r2SCAN-D4/SMD//B3LYP-D4 run on Y–O scission reaction between HF and a water-solvated yttrium silicate cluster (Y(OH)2(H2O)-OSi(OH)3), 3 further explicit waters, etchant at 1 mol/L, a path on which the metal first binds the new group (remark: this method missed its lab check; the metal has fewer neighbors than in many solids, so may react far more easily than its film; the metal may hold too few waters; ωB97M-V's barriers on metals are below measured ones; forms with a further bridge, which can be much lower, were left out) finished: largest free energy barrier at 25 °C measured from the reactants or any preceding minimum = 29.2 kJ/mol, log10(k_Eyring/s⁻¹) per bond at 25 °C with 1 mol/L etchant = 7.7
LC-ωPBE-D3(BJ)/SMD//B3LYP-D4 run on H2F3⁻ attack in water that opens the Si(OH)2O(SiH2O)2 ring (a cluster mimicking strained SiO2) at the Si–O bond of Si(OH)2-O, 3 further explicit waters, etchant at 1 mol/L, associative path (remark: this method missed its lab check) finished: largest free energy barrier at 25 °C measured from the reactants or any preceding minimum = 56.3 kJ/mol, log10(k_Eyring/s⁻¹) per bond at 25 °C with 1 mol/L etchant = 2.9
PBE0-D3(BJ)/SMD//B3LYP-D4 run on aqueous-phase oxidation of Si(SiH3)F2-SiH3 (a model cluster for silicon) by HO2⁻ at the Si-Si bond, 2 further explicit waters, etchant at 1 mol/L, multistep oxidation (remark: this method missed its lab check) finished: largest free energy barrier at 25 °C measured from the reactants or any preceding minimum = 27.2 kJ/mol, log10(k_Eyring/s⁻¹) per bond at 25 °C with 1 mol/L etchant = 8.0
r2SCAN-D4/SMD//B3LYP-D4 run on Si–N bond cleavage in Si(OH)3-NHSi(OH)3 (a silicon nitride cluster model) by HF2⁻ with NH4⁺ in aqueous solution, 3 further explicit waters, etchant at 1 mol/L, its parts already together, associative path (remark: this method missed its lab check; ωB97M-V's Si-N barriers are far below those from measured etch rates) finished: largest free energy barrier at 25 °C measured from the reactants or any preceding minimum = 41.2 kJ/mol, log10 of the Eyring rate constant per bond (s⁻¹) at 25 °C and 1 M preassociated etchant = 5.6